Simulation summary

Within DFT (r2SCAN), a (100)-oriented surface of tetragonal HfPtNiZn (space group I-4m2) (4.0 Å slab) is found to have a computed E$_g$ of 0.00 eV. Within HSE12+SOC, a (010)-oriented surface of monoclinic Li$_2$NbO$_3$ (space group C2/m) (13.2 Å slab) is found to have a computed E$_g$ of 2.22 eV. Within DFT-PBEsol, a (110)-oriented surface of tetragonal Hf$_5$Zn (space group P4/mmm) (8.9 Å slab) is found to have a computed E$_g$ of 0.00 eV. Within OFR2, tetragonal MnNiZn$_6$ (space group P4/mmm) is found to have a computed E$_g$ of 0.00 eV. Within r²SCAN+SOC, Hf3TiV2Ta4C10 (space group Pm) is found to have a computed E$_g$ of 0.00 eV. A (001)-oriented surface of K2NiF4-type Ca$_2$SiO$_4$ (space group I4/mmm) (11.6 Å slab) was studied in HISS, where its computed E$_g$ equals 4.80 eV. Within hybrid DFT (HSE06), Ni5As (space group C2/m) is found to have a computed E$_g$ of 0.00 eV. A slab cut parallel to the (10-10) plane of Fe$_6$Co$_5$Ni (~10 Å thick ({211} of the parent cubic lattice), outermost Fe replaced by Ru) was studied in HSE12s, where its computed E$_g$ equals 0.00 eV. Within hybrid DFT (HSE06), a (110)-oriented surface of tetragonal Ru$_2$Rh$_2$NiAl$_5$ (space group P4mm) (4.2 Å slab) is found to have a computed E$_g$ of 0.00 eV. A slab cut parallel to the (110) plane of Zr$_2$MoCu (about 7 Å thick, with gold in place of the outermost copper) was studied in DFT (LDA), where its computed E$_g$ equals 0.00 eV. Within hybrid DFT (HSE06), orthorhombic Al$_5$AsTe$_4$ (space group Immm) is found to have a computed E$_g$ of 0.00 eV. A (110)-oriented surface of tetragonal Sc$_2$MoMn (space group P4mm) (6.4 Å slab) was studied in hybrid DFT (HSE06), where its computed E$_g$ equals 0.00 eV.